When the (100) facet of NiLaBN (space group #129) (slab thickness = 7.5 Å) is calculated with DFT-PBEsol, the calculated energy band gap is 0.00 eV. Experimentally, bulk NiLaBN (P4/nmm) has a band gap of 0 eV (a metal, no gap).

When a substitutional P impurity at the C site (site 1 of 2) in TaC (space group #186) (1-in-16 replacement) is calculated with DFT-r2SCAN, the D(E) averaged from about 0.4 eV below to about 0.4 eV above E$_F$ is 0.408 states/eV per atom.